Calculated properties

| Formula | Case | Method | Remark | Result |
|---|---|---|---|---|
| pair of neutral Ar and Ti atoms in vacuum | lowest electronic state found, relative to the separate atoms | scalar-relativistic r2SCAN | not checked against measurements; r2SCAN's free Ti atom has a configuration that isn't the lowest in CCSD(T) | interaction energy at a separation of 1.4 Å 19.05 eV; interaction energy at a separation of 1.5 Å 13.14 eV; interaction energy at a separation of 1.6 Å 9.019 eV; interaction energy at a separation of 1.8 Å 4.216 eV; interaction energy at a separation of 2 Å 1.862 eV; interaction energy at a separation of 2.2 Å 0.803 eV |
| a-InGaZnO4 at a low density of 5.24 g/cm³ | Zn atom (bonded to 4 O; 3.83 Å from the defect) at an O vacancy holding one H (charge -1; as H on metal; the missing O was bonded to 1 Ga and 2 Zn; nearest metals Zn at 1.6 Å, Ga at 1.7 Å, Zn at 2.1 Å, Zn at 2.8 Å and Zn at 3.7 Å) | LAK on r2SCAN geometries | such values missed their lab check; a learned potential made the glass; it may ionize in a larger cell; metals trap two of the electrons, and in HSE06 such forms are almost never as stable as charge +1 | electric quadrupole interaction constant C_Q(⁶⁷Zn) 21.9 MHz |
| tetragonal (P42/nmc) ZrO2 with Y on 12.5% of the cation sites and compensating vacancies on 3.12% of the O sites, with the dopants clustered on neighbouring sites | stress-free, Zr28Y4O62 cell | HSE06 on r2SCAN+rVV10 geometries | the same calculation in r2SCAN+rVV10 missed its lab check; the polar phase is strongly distorted | energy relative to the polar o-phase (Pca2_1) -22.8 meV per formula unit |
| pair of neutral Y and Bi atoms in vacuum | lowest electronic state found, classical scattering by the repulsive part of the potential, by centre-of-mass energy | scalar-relativistic CCSD(T) | not checked against measurements; less sure, as one determinant describes the pair poorly | elastic momentum-transfer cross section Q_m at 100 eV 6.00 Å²; elastic momentum-transfer cross section Q_m at 300 eV 3.74 Å²; elastic momentum-transfer cross section Q_m at 1000 eV 2.09 Å²; elastic momentum-transfer cross section Q_m at 3000 eV 1.15 Å² |